{"formula": "W solute atom in the [001]-tilt Σ5 (310) symmetric grain boundary of bcc Mo", "case": "one solute atom per 0.78 nm²", "xc": "RPBE", "remark": "the same calculation in r2SCAN missed its lab check", "ΔE_seg for the most stable segregation site, bulk Mo substitutional reference (negative = attractive) [eV]": 0.02}
{"formula": "tantalum at the coincidence-lattice interface of molybdenum (110) with the titanium-terminated (111) face of TiN", "case": "one solute atom per 0.98 nm², matched at 14:13 surface cells, rotated by 0.8°, TiN strained by 0.2% and -2.7%", "xc": "PBEsol", "remark": "not checked against measurements; an idealized interface, with no sites tried inside the TiN", "ΔE_seg for the most stable segregation site, bulk Mo substitutional reference (negative = attractive) [eV]": 0.07}